cubic Laves phase Pd$_2$Ca, at 1.5 GPa | AM05 | mean density of states in a window of roughly ±0.2 eV centred on E$_F$ 0.553 states/eV per atom
Ga2NCl in P-6m2 | r2SCAN+rVV10 | formation energy -0.41 eV atom⁻¹
ScSbSe$_2$Te, two-dimensional structure | HSE06 (remark: doubtful) | VBM depth below vacuum 6.24 eV
La$_2$Be$_3$P$_4$ in P$\bar{6}$m2, -0.75% biaxial strain in the (0001) plane | PET-OMAD-S (machine-learned potential) | lowest ω$_{opt}$(Γ) (< 0 if imaginary) -38.54 1/cm
CrAsO4 in I-4, on the lattice of AlAsO4 | r2SCAN | mean density of states in a window of roughly ±0.2 eV centred on E$_F$ 0.751 states/eV per atom | spin polarization ratio near the Fermi energy 100 % | max. atomic spin moment m$_s$ 2.326 μB
InGaN2 in P3m1 | MACE-MPA-0 (machine-learned potential) | V/N 13.9 Å3/atom
Tl2ClBr in R-3m | PBEsol | compression modulus 22 GPa
PbNbCSn in P3m1 | PET-OMat-S (machine-learned potential) (remark: without LO-TO splitting) | highest-frequency Γ mode without LO–TO splitting 626 1/cm
Al$_3$LaC$_3$ in P6$_3$/mmc, +1.2% biaxial strain in the (0001) plane | SevenNet-0 (machine-learned potential) | V/N 13.6 Å3/atom
C15 Al$_2$Y | r2SCAN | isotropic Poisson ratio (VRH) 0.192 | longitudinal wave velocity of the polycrystalline aggregate 6.671 km/s | S-wave velocity of the polycrystalline material 4.120 km/s | elastic-constant Debye temperature T$_D$ 497.1 K; vs measured: Debye temperature = 289 K (MgCu2 type, from Bloch-Grüneisen fit to resistivity, Bloch-Grüneisen resistivity fit)
SiGe in P-6m2, -1.6% uniaxial strain along [11-20] | GFN1-xTB (tight binding) | V/N 22.8 Å3/atom
Ge$_2$Y$_2$O$_5$ in P$\bar{3}$m1 | rev-vdW-DF2 | formation energy -2.33 eV atom⁻¹